First-principles data

Task: estimate the GGA-PBE result for ErIr2Si (Pnma) (remark: 4f moments left out).
Answer: magnetization M 0.00 μB per atom

Task: estimate the r2SCAN+rVV10 result for KBe2F5 (P321).
Answer: mass density 2.54 g/cm³, energy above the convex hull of competing phases 5 meV atom⁻¹ and cohesive energy of the solid 5.09 eV atom⁻¹

Task: estimate the HSE result for TlCoMn3O8 (R3m).
Answer: calculated direct band gap 2.96 eV

Task: estimate the r2SCAN+rVV10 result for Sr2Zn3As2O2 (I4/mmm).
Answer: mass density 5.91 g/cm³, energy above the convex hull of competing phases -12 meV atom⁻¹ and cohesive energy of the solid 3.83 eV atom⁻¹

Q: What does r²SCAN give for Ti5SiAs2 (I4/mcm)?
A: The magnetization M is 0.00 μB per atom.

Q: What does r²SCAN give for LiFeF4 (Pnc2)?
A: The cell volume per atom is 10.6 A^3/atom.

Task: estimate the r2SCAN+rVV10 result for RbTlBr2 (R-3m).
Answer: G-modulus 7 GPa and elastic modulus (E) 19 GPa

Q: What does DD-RSH-CAM with spin-orbit coupling give for Cs2Tl5Br7 (R-3m)?
A: The calculated DD-RSH-CAM minimum direct gap minus fundamental gap is 0.32 eV.

Q: What does r²SCAN give for LiSrAs (P63/mmc)?
A: The E_f is -1.21 eV atom⁻¹.

Q: What does HSE give for Sm2SCl4 (C2/c) (remark: 4f levels left out)?
A: The calculated direct band gap is 4.64 eV.

Task: estimate the r2SCAN+rVV10 result for Ga2CrS4 (C2/m).
Answer: cell volume per atom 20.1 A^3/atom

Q: What does r2SCANh give for HgSi2O5 (P1)?
A: The calculated bandgap energy is 4.92 eV.